Simulation summary

We ran PET-MAD-S 1.6 (machine-learned potential) on PtRh₄Mg₅ (P4/mmm) (remark: without LO-TO splitting) and found that its top optical phonon is 342 cm-1. When BaPtZn (P-6m2) is calculated with MACE-MPA-0 (machine-learned potential) (remark: without LO-TO splitting), the top optical phonon is 158 cm-1. We ran LDA on HgZn2S3 (P3m1) (remark: without LO-TO splitting) and found that its top optical phonon is 355 cm-1. We ran PET-OMAD-S (machine-learned potential) on Al₂Ga₃InN₆ (C2) (remark: without LO-TO splitting) and found that its top optical phonon is 699 cm-1. When NbTa₂O₆ (P4₂/mnm) is calculated with MACE-MPA-0 (machine-learned potential) (remark: without LO-TO splitting), the top optical phonon is 685 cm-1. We ran PET-OMAD-S (machine-learned potential) on Pb4CdSTe4 (R-3m) (remark: without LO-TO splitting) and found that its top optical phonon is 177 cm-1. When Li2BaCd2Ge2 (R-3m) is calculated with PET-MAD-S 1.6 (machine-learned potential) (remark: without LO-TO splitting), the top optical phonon is 319 cm-1. When Zn₂IrMg (I4/mmm) is calculated with PBEsol (remark: without LO-TO splitting), the top optical phonon is 302 cm-1.